Computed values

| crystal | case | method | remark | mean bond length in cation plane 1 from each surface, averaged over both sides [Å] | mean bond length in cation plane 2 from each surface, averaged over both sides [Å] | mean bond length in cation plane 3 from each surface, averaged over both sides [Å] | mean bond length in cation plane 4 from each surface, averaged over both sides [Å] |
|---|---|---|---|---|---|---|---|
| cubic MgO (100) slab model (rock salt, Fm-3m, 8 cation layers, no substrate) | 2 by 2 cell, each surface having taken up 1 H2O for every 35 Å² | r2SCAN+rVV10 | not checked against measurements | 2.096 | 2.097 | 2.093 | 2.094 |